Computed values

DFT (PBE) run on FeCoPt in I4mm, no. 107 (remark: doubtful: it includes the strain energy of another functional's geometry) finished: heat of formation = -0.07 eV/atom